Calculated properties

We ran DD-r2SCAN on a substitutional Pd impurity at the Zn site in wurtzite ZnO (spin magnetic moments of 2 and 1 μB in charge states 0 and -1, respectively) (remark: such barriers missed their lab check, and real ones can be far lower) and found that its classical capture barrier from the configuration-coordinate curves (electron capture at charge 0) is 0.11 eV, its Marcus capture barrier (electron capture at charge 0) is 0.10 eV and its Marcus capture barrier (hole capture at charge -1) is 0.80 eV.

We ran r2SCAN ΔSCF on a Zn atom (with a share of the trapped electrons; neighbours O at 2.00, 2.02 and 2.07 Å; nearest metal Ga at 2.38 Å; 3.23 Å from the defect) at interstitial H (charge -1; as a hydroxyl; nearest metals Ga at 2.3 Å, Zn at 2.4 Å, Ga at 2.7 Å, Ga at 2.8 Å and Zn at 2.9 Å) in amorphous GaZnO_x (Ga/Zn = 1/2) (remark: not checked against measurements; a learned potential made the glass; metals trap two of the electrons, and in HSE06 such forms are almost never as stable as charge +1; without the cell's charged background, about 0.2 eV higher per unit of positive charge) and found that its core-level Zn 2p binding-energy shift (relative to its element's mean in the defect-free film) is -0.30 eV.